DFT results

| Crystal | Symmetry | System | Theory | Remark | ⁷⁵As isotropic hyperfine coupling constant a<sub>iso</sub> [MHz] | Axial component T of the As-75 hyperfine tensor (A∥ = a<sub>iso</sub> + 2T) [MHz] |
|---|---|---|---|---|---|---|
| zinc-blende gallium arsenide | F-43m | As<sub>Ga</sub>–H<sub>i</sub> complex, charge 0, spin 1/2, about C3v symmetry, nucleus: As with 3 Ga at 2.45 to 2.46 Å and 1 As at 2.52 Å, with the most spin, mean of 3 alike | HSE06 | this charge is never the stable one; the isotropic part lacks core polarization; in a test radical the isotropic part was over 25% off the all-electron value | 136 | 64.4 |